First-principles data

Compound	System	Theory	Shortest bond length Si-Co [Å]	Longest bond length Si-Co [Å]	Shortest bond length Si-Si [Å]	Longest bond length Si-Si [Å]	Bond length Si-O (to the adsorbate) [Å]
bare CoSi2(111), ending in a Si-Co-Si trilayer	surface Si atom (bonded to 3 Co and 2 Si, and to O of the adsorbate; level with the adsorbate-free surface's top heavy atom) beside intact adsorbed CO2, coverage 0.91 per nm²	r2SCAN+rVV10	2.23	2.33	2.60	2.62	1.80